1. Ca4CoNi3O4 (space group Fmmm): DFT-r2SCAN (remark: doubtful: it includes the strain energy of another functional's geometry) energy of mixing from CaNiO and CaCoO in the P42/mmc structure 9.615 meV/atom
2. Ca2O4Pt (space group Cmmm), V_O⁰ center (5-fold site), 28-site supercell, all Δμ = 0 relative to the elemental phases: MACE-MPA-0 (machine-learned potential) defect formation energy 4.09 eV
3. NP3V5 (space group P6_3/mcm), Vac_V⁰ center (8-fold site), 36-site supercell, all Δμ = 0 relative to the elemental phases: DFT-PBEsol defect formation energy 0.75 eV
4. ZnTe2V2O10 (space group P-1), neutral O vacancy (site 1 of 5), 30-atom cell: DFT-r2SCAN net spin moment of the cell 2 μB
5. SnGeSi5C (space group I-4): PBE0 calculated band gap 1.68 eV
6. Bi2La3Se, (10-10)-cut slab, ~12 Å thick, indexed on the ordered crystal's axes, outermost Bi replaced by Sb: DFT-r2SCAN work function 3.05 eV
7. HfZr3C2 (space group P-3m1), Si substituting for C (next to 6 Zr), 1 in 12: DFT-r2SCAN (remark: doubtful: the average over energy may be far from the value at the Fermi level itself, and can even change the other way) density of states within about 0.4 eV of the Fermi level 0.724 states/eV per atom
8. copper sulphate (space group P2_1/m), 2D slab, 2-layer stack: HSE06+D3(BJ) (remark: not the ground state; doubtful) mean electron mass 3.06 m_e